DFT results

formula & symmetry & method & ΔH$_f$ [eV atom⁻¹] \\
\hline
Hf$_6$FeAs$_2$ & P$\bar{6}$2m & r²SCAN+rVV10 & -0.65 \\